Calculated properties

r²SCAN gives the barium magnesium phosphide Ba5Mg30P7 (space group P4/mmm, tetragonal) a bandwidth of hyperbolic dispersion of 0.00 eV, a CIELAB chroma C*_ab of 12, a CIE L* of 88, a CIELAB red–green component of -1, a colour coordinate b* of 12 and a plasma energy (minimum over polarisation directions) of 0.26 eV.
r²SCAN predicts that Ba2Zn2As2O (space group C2/m, monoclinic) has a net spin moment of 0.0 μ_B/atom.
the Wannier-Mott model (on r2SCAN's masses and permittivity) gives the lithium mercury tin selenide Li2HgSnSe4 (space group I-42m, tetragonal) a Wannier-Mott exciton radius of 28.7 angstrom and a Wannier-Mott exciton binding energy of 0.040 eV.
r²SCAN gives the scandium rhodium oxide ScRh3O6 (space group C2/m, monoclinic) a volume of 11 Å³/atom.
r²SCAN predicts that marcasite-type RuP2 (space group Pnnm, orthorhombic) has a r2SCAN product of volumetric thermal expansion coefficient and isothermal bulk modulus at 300 K of 2.97 MPa/K.
r²SCAN gives NaRa7Pt (space group I4mm) a volume of 63 Å³/atom.
r²SCAN predicts that GeSi2O6 (space group P31, trigonal) (remark: without LO-TO splitting) has an ω_max(Γ) of 1154 cm⁻¹.
a learned potential, harmonic, on a structure that the potential relaxed and DFT didn't gives the scandium osmium carbide Sc3OsC4 (space group Immm, orthorhombic) a lowest Γ-point optical phonon frequency from a machine-learned potential (negative if imaginary) of 188 cm⁻¹, a ML-potential frequency of the top Gamma-point phonon excluding the LO shift of 1073 cm⁻¹, a MLIP-predicted frequency of the softest cell-doubling mode (negative for an unstable mode) of -22 cm⁻¹, an imaginary soft-mode frequency from an ML potential (most negative value, 0 if none) of -28 cm⁻¹ and a maximum phonon frequency (machine-learning potential) of 1073 cm⁻¹.
r2SCAN+rVV10 predicts that GaAlF6 (space group Imma) (remark: without LO-TO splitting) has an ω_max(Γ) of 654 cm⁻¹.
phonons alone in r2SCAN, at 300 K gives Heusler Au2ZrIn (space group Fm-3m, cubic) an electron MFP at 300 K from r²SCAN of 6.2 nm.
r2SCAN+rVV10, for the best-conducting or the mean polarisation predicts that KThSe4 (space group Pmmm) (wavelength: 420, thickness: 10) has a lowest plasmon excitation energy (polarization-averaged or polarized along the best-conducting direction) of 4.13 eV and a ħω at interband Im ε = 1 (best-conducting or mean polarization) of 1.47 eV.
G₀W₀@r2SCAN predicts that NaNbOF4 (space group Cc) has a minimum direct band gap E_g (G0W0 on r2SCAN) of 7.87 eV and an energy difference between the lowest direct and fundamental quasiparticle gaps (G₀W₀, r²SCAN starting point) of 0.02 eV.
GGA-PBEsol predicts that the hafnium silicide Hf2Si (space group I4/mcm, tetragonal) (compare: elements) has a volume V from the PBE functional revised for solids (PBEsol) of 18.16 Å³/atom and a PBEsol formation energy of -0.796 eV/atom. Experimentally, it has a formation enthalpy of -190 kJ/mol (298 K).
linear response in PBEsol predicts that the Li-Pd-Be-Al compound LiPdBeAl (space group F-43m, cubic) has an electron-phonon coupling constant λ of 0.46.
r²SCAN predicts that the iron indium nitride Fe3InN (space group Pm-3m, cubic) has a crystal density of 8.12 g/cm³, an E_hull (compound itself excluded from the hull) of 86 meV/atom, a cohesive energy per atom of 4.22 eV/atom and a D(E_F) of 0.17 per eV per atom.
r2SCAN+rVV10 predicts that the Sc-Ir-Sn compound ScIrSn (space group Pnma, orthorhombic) has a heat of formation of -0.8 eV/atom.
r²SCAN gives the lithium silver hydride Li3AgH (space group Pm-3m, cubic) a crystal density of 3.35 g/cm³, an E_hull (compound itself excluded from the hull) of 77 meV/atom, a cohesive energy per atom of 2.18 eV/atom and a D(E_F) of 0.28 per eV per atom.
GGA-PBEsol gives Ru4CuGa3 (space group Im-3m) a bulk resistivity at room temperature of 14 uOhm cm.
r2SCAN+rVV10 predicts that Si(OH)F3 (space group C2221) has an E_hull (compound itself excluded from the hull) of 24 meV/atom.
r2SCAN+rVV10 predicts that SbI3 (space group C2/m, monoclinic) has a calculated min. direct gap of 1.93 eV. As measured, SbI3 (R-3) has a band gap of 2.2 eV.
r2SCAN+rVV10 with independent particles and HSE06's gap predicts that SiICl (space group C2/m, monoclinic) has an independent-particle electronic dielectric constant of 4.23, a polarization anisotropy of the absorption onset of 2.15 eV, a photovoltaic efficiency limit for an absorber thickness of 500 nm of 15.5 % and an optical absorption coefficient α at 589 nm of 0.00 per μm.
r²SCAN gives the lanthanum iridium silicide LaIrSi3 (space group I4mm, tetragonal) a heat of formation of -0.9 eV/atom.
r2SCAN+rVV10 gives Rb2Se2S (space group Cmc21, orthorhombic) a heat of formation of -0.9 eV/atom.
an independent-particle absorption spectrum (r2SCAN+rVV10, shifted to HSE06's gap) predicts that Zn3In2Se6 (space group R3) has a birefringence at a wavelength of 589 nm of 0.061, a refractive index n (λ = 589 nm) of 2.85 and a calculated energy of the absorption threshold above the fundamental gap of 0.08 eV.